| crystal | system | method | remark | result |
|---|---|---|---|---|
| substitutional Sn on the Hf site in amorphous Hf₄₁Si₁₁N₄₈ | site-averaged | r2SCAN | not checked against measurements; a learned potential made the glass; some hops differ from the host atom's; sites were chosen for an easy hop of the host's atom | solute–vacancy binding energy for an adjacent Hf vacancy (positive = attraction) 0.19 eV |
| substitutional Y on the Hf site in amorphous Hf₄₁Si₁₁N₄₈ | site-averaged | r2SCAN | not checked against measurements; a learned potential made the glass; sites were chosen for an easy hop of the host's atom | solute–vacancy binding energy for an adjacent Hf vacancy (positive = attraction) 0.25 eV; jump barrier into an adjacent hafnium vacancy 1.33 eV; ΔQ relative to Hf self-diffusion (ΔEm − Eb, vacancy mechanism, Eb > 0 for attraction) -0.73 eV |